Simulation summary

- Ca2Ag3In2 (C2/m): r2SCAN meta-GGA length of lattice vector a 11.33 Å, unit cell dimension b 4.510 Å, c-axis length 7.208 Å, calculated density 6.224 g/cm³, average nearest-neighbor distance 2.935 Å, β angle of the conventional unit cell 113.5 °
- MnZnCr3AlSe8 (R3m): DFT-LDA (remark: doubtful: it includes the strain energy of another functional's geometry) ΔEf -0.4 eV/atom
- ordered ZnS0.625Se0.375 (Pmm2), substitutional Br on the Se site (BrSe) (site 2 of 2), substituted fraction x = 1/6: r2SCAN meta-GGA substitution energy 1.9 eV
- Ba2AgCuO4 (P4/mmm): SevenNet-0 (machine-learned potential) average volume per atom 17 Å^3/atom
- BiSeCl (Pnma): DFT (PBEsol) average volume per atom 28 Å^3/atom
- Zr4RhCo (I422): r2SCAN meta-GGA D(E) averaged from about 0.4 eV below to about 0.4 eV above EF 1.120 states/eV per atom
- Cs2Ca2PAs (P4mm), neutral Cs vacancy (next to 2 As, 4 Ca, 4 Cs and 4 P), 48-atom cell, from the pure elements: DFT (PBEsol) formation energy E_f 1.9 eV
- Y2Sc2Ge2N (I4/mmm), (1 0 0)-oriented surface, 8.5 Å slab: DFT (PBEsol) workfunction 3.2 eV